r²SCAN+rVV10 gives a lone H ad-atom on Ag(110) an adatom–Ag bond length (shortest) at the lowest-barrier diffusion transition state of 1.84 Å, a transition-state height above the clean surface's topmost atom, for the lowest-barrier hop of 0.38 Å, a Bader charge at the transition state of the lowest-barrier hop of -0.23 e and an unsigned Hirshfeld spin moment of the adatom in the transition state for the easiest hop of 0.00 μB.